* SnPb3O (#221): optB86b-vdW volume 25.4 Å³ per atom
* GaInSSe (#160), uniaxial strain ∥ [11-20]: -3%: HSE06@PBE calculated band gap 1.82 eV
* Ga3Al2P3As2 (R3m): GFN1-xTB (tight binding) lowest optical phonon at the zone centre (negative if imaginary) 43.07 cm⁻¹
* ordered Si0.5Ge0.5 (#6), uniaxial strain ∥ [010]: +0.8%: GGA-PBE (remark: doubtful: the gap is so narrow that the bands may be inverted) hole mass (harmonic mean over directions) 0.141 m_e